Task: estimate the r²SCAN result for a (11-20)-oriented surface of rhombohedral B4PAsSb2 (R3m) (8.7 Å slab).
Answer: VBM depth below vacuum 5.09 eV

Task: estimate the vdW-DF3-opt2 result for a (100)-oriented surface of tetragonal Al4GaAs5 (I-4m2) (8.0 Å slab).
Answer: VBM depth below vacuum 5.45 eV

Task: estimate the HSE06 result for a (11-20)-oriented surface of trigonal CuMgNaF6 (P312) (7.7 Å slab) (remark: doubtful: the run may have ended in a false, metastable or unconverged electronic or spin state).
Answer: VBM depth below vacuum 9.74 eV

Q: What does LDA give for a (0001)-oriented surface of hexagonal YH3O3 (8.7 Å slab)?
A: The VBM depth below vacuum is 5.64 eV.

Q: What does HSE06+D3 give for a sheet of BiSeI (P21/m) (1 layer)?
A: The VBM depth below vacuum is 6.56 eV.
As measured, BiSeI (Pnma) has an ionisation energy of 6.3 eV (approximate, BiOI contamination on sample surface).

Q: What does vdW-DF-cx give for a (100)-oriented surface of tetragonal AgBa2SbO6 (I4/m) (5.6 Å slab)?
A: The VBM depth below vacuum is 5.12 eV.

Q: What does r2SCAN+rVV10 give for a (11-20)-oriented surface of trigonal CuLaS2 (P3m1) (8.1 Å slab)?
A: The VBM depth below vacuum is 4.07 eV.

Task: estimate the rVV10 result for a sheet of Hf3Ti2Se10 (C2/m) (1 layer).
Answer: VBM depth below vacuum 5.46 eV

Q: What does optB86b-vdW give for a nanosheet of monoclinic SnZrS4 (P21/m) (thickness of 2 layers)?
A: The VBM depth below vacuum is 6.73 eV.

Q: What does PBEsol give for a (010)-oriented surface of monoclinic HgCd4SeTe4 (Cm) (6.8 Å slab)?
A: The VBM depth below vacuum is 5.23 eV.

Q: What does r2SCAN+D4 give for a (010)-oriented surface of monoclinic AlGa4InSb6 (Cm) (19.6 Å slab)?
A: The VBM depth below vacuum is 4.73 eV.

Q: What does PBEsol give for a nanosheet of MnMg2Cl6?
A: The VBM depth below vacuum is 6.23 eV.

Q: What does r2SCAN+D3(BJ)-ATM give for the (100) surface of AlB2N2P (I-4m2) (5.9 Å film) (remark: doubtful: the cells may differ in a second way, such as a distortion that only some of them made, so their differences needn't come from the stated change)?
A: The VBM depth below vacuum is 4.71 eV.

Task: estimate the r²SCAN result for a (100)-oriented surface of alpha-UNa2O4 (14.2 Å slab).
Answer: VBM depth below vacuum 5.97 eV

Task: estimate the HSE06 result for a sheet of Sb4Se3Te3 (remark: doubtful).
Answer: VBM depth below vacuum 5.49 eV

Task: estimate the PBEsol result for the (10-11) surface of KSnF3 (R-3) (16.0 Å film).
Answer: VBM depth below vacuum 5.00 eV

Q: What does r²SCAN give for a (11-20)-oriented surface of trigonal GaIn3PAs3 (P3m1) (4.2 Å slab)?
A: The VBM depth below vacuum is 5.67 eV.

Q: What does r²SCAN give for a (001)-oriented surface of monoclinic LaAs2 (P21/c) (5.1 Å slab)?
A: The VBM depth below vacuum is 3.41 eV.

Task: estimate the PBEsol result for a (11-20)-oriented surface of rhombohedral Al2NP (R3m) (3.5 Å slab).
Answer: VBM depth below vacuum 5.92 eV

Task: estimate the optB88-vdW result for a (11-20)-oriented surface of rhombohedral HgAsP (R3m) (5.2 Å slab).
Answer: VBM depth below vacuum 4.87 eV

Q: What does HSE06 give for a (100)-oriented surface of tetragonal InNa4Br5 (I4/m) (14.4 Å slab)?
A: The VBM depth below vacuum is 4.60 eV.

Task: estimate the r²SCAN result for a (010)-oriented surface of monoclinic Co2P2O7 (P21/c) (9.7 Å slab) (remark: not the ground state).
Answer: VBM depth below vacuum 6.27 eV

Q: What does HLE16 give for a (010)-oriented surface of monoclinic GaIn4PAs4 (Cm) (8.4 Å slab)?
A: The VBM depth below vacuum is 6.28 eV.

Task: estimate the r²SCAN result for a (001)-oriented surface of monoclinic SnSr2S3 (C2/c) (11.9 Å slab).
Answer: VBM depth below vacuum 3.66 eV

Q: What does r2SCAN+D4+SOC give for a (100)-oriented surface of tetragonal AlBaSiF (P4/nmm) (4.2 Å slab)?
A: The VBM depth below vacuum is 3.75 eV.

Task: estimate the HSE06 result for a (100)-oriented surface of orthorhombic SiSn (Pmna) (H-terminated 4.2 Å slab).
Answer: VBM depth below vacuum 5.34 eV

Q: What does r2SCAN+D4 give for the (010) surface of InGa3N3As (Cm) (7.0 Å film)?
A: The VBM depth below vacuum is 5.30 eV.

Q: What does r2SCAN+D3(BJ)-ATM give for a (100)-oriented surface of tetragonal MgLiFrTe2 (I-4m2) (13.9 Å slab)?
A: The VBM depth below vacuum is 4.75 eV.

Task: estimate the SOGGA result for a (100)-oriented surface of tetragonal Cd5S4Se (I-4) (18.6 Å slab).
Answer: VBM depth below vacuum 5.69 eV

Q: What does r²SCAN give for a (010)-oriented surface of orthorhombic ZnCdO2 (Cmc21) (12.6 Å slab)?
A: The VBM depth below vacuum is 5.53 eV.

Q: What does HSE12 give for a (100)-oriented surface of monoclinic Sn2BaRb2Se4 (C2/m) (8.1 Å slab)?
A: The VBM depth below vacuum is 5.31 eV.

Q: What does PBEsol give for V_S[0] in a sheet of Sn2HfS2Se4 (27-atom simulation cell) (remark: doubtful)?
A: The VBM depth below vacuum is 5.68 eV.